Calculated properties

According to MACE-MPA-0 (machine-learned potential), orthorhombic MnFe3 (space group Pmma, No. 51) has a shear modulus (Hill average) of 81.43 GPa, a Young's modulus (Hill average) of 201.6 GPa, a highest zone-centre vibration of the computed cell of 238.5 cm⁻¹, an energy relative to the Fm-3m order of -3.829 meV/atom, a Poisson's ratio (Hill average) of 0.238 and a longitudinal speed of sound in a polycrystal of 5.405 km/s.